1. monoclinic hafnium oxide [P2₁/c, #14], native oxygen interstitial (Oᵢ), net spin 0 μB at charge 0 and 1 μB at charge -1: DD-r²SCAN (remark: one charge is never the lowest (negative U)) mass-weighted atomic displacement between the relaxed 0 and -1 charge states 6.55 amu^½ Å, ΔR_max between charge states 0 and -1 1.01 Å